Calculated properties

We ran scalar-relativistic ωB97M-V on the boron–cobalt neutral-atom pair in isolation (lowest-energy state found, classical scattering from the repulsive branch, as a function of c.m. collision energy) (remark: not checked against measurements) and found that its MTCS at 100 eV is 1.70 Å², its MTCS at 300 eV is 0.984 Å², its MTCS at 1000 eV is 0.436 Å² and its MTCS at 3000 eV is 0.177 Å². We ran r2SCAN+rVV10 on a surface Al atom (bonded to 6 Ru and 3 Al, and to F of the adsorbate; 0.1 Å above the adsorbate-free surface's top heavy atom) beside intact adsorbed TaF5 on clean (110) surface of RuAl (adsorption density 1.00 nm⁻²) and found that its shortest Al-Ru bond distance is 2.62 Å, its largest bonded Al–Ru distance is 2.63 Å, its length of the shortest aluminum–aluminum bond is 2.99 Å, its maximum Al–Al bond length is 3.00 Å and its Al–F bond length to the adsorbate is 1.84 Å.